Simulation summary

With r²SCAN+rVV10, we obtain for the reaction Hf(NMe2)4 → HfC8H24N4(H)* (in which the surface's O-H bond parts, with what it took from the surface in brackets; Hf(NMe2)4 = tetrakis(dimethylamido)hafnium) at a full inhibitor layer of pinacolborane (bound by HBpin + H* → BC6H12O2* + H2; 3.3 per nm²), less one molecule per cell, on OH-terminated amorphous HfO2 (6.7 OH nm⁻²) (A = 1.19 nm² per cell) (remark: not checked against measurements; one patch of a glass that a learned potential made) a reaction energy to the adsorbed products, relative to the separated reactants of -0.53 eV. Calculations on the reaction O-[C3H9Si]* + MoCl5 → O-MoCl4* + [C3H9Si]Cl at a full inhibitor layer of (dimethylamino)trimethylsilane (bound by SiMe3(NMe2) + H* → SiC3H9* + C2H7N; 2.5 per nm²) on OH-terminated α-cristobalite SiO2(101) (single silanols, 4.9 OH/nm²) (1.63 nm² supercell, gas pressure 10 Pa) with transition-state theory on rev-vdW-DF2//r²SCAN+rVV10 (remark: not checked against measurements; a higher saddle may lie on the way; with estimated vibrations) yield a log10(r_net / s⁻¹) per site at 250 °C, competing reactions neglected of -28.8, a log10(r_net / s⁻¹) per site at 400 °C, competing reactions neglected of -22.8 and a log10(r_net / s⁻¹) per site at 550 °C, competing reactions neglected of -19.0. Calculations on (cyclopentadienyl)tris(dimethylamido)zirconium adsorbed on a full inhibitor layer of butanethiol (bound by BuSH → C4H9S* + ½ H2; 5.6 per nm²), less one molecule per cell, on clean (100)-oriented TiN surface (1.78 nm² supercell, gas pressure 10 Pa) with transition-state theory on rev-vdW-DF2//r²SCAN+rVV10 (remark: not checked against measurements; its electronic state is in doubt; the reference layer relaxed to a lower form; with estimated vibrations) yield a log10 of the fractional coverage of physisorbed or chemisorbed intact molecules in equilibrium with the gas at 250 °C, not counting reactions of -10.8. With transition-state theory on optB88-vdW//r²SCAN+rVV10, we obtain for bis(N,N'-diisopropylacetamidinato)cobalt adsorbed on bare Ru(0001) surface (1.57 nm² supercell, gas pressure 10 Pa) (remark: not checked against measurements; the adsorbed molecule has a nearly broken bond) a log10 of the fractional coverage of physisorbed or chemisorbed intact molecules in equilibrium with the gas at 250 °C, not counting reactions of 0.0.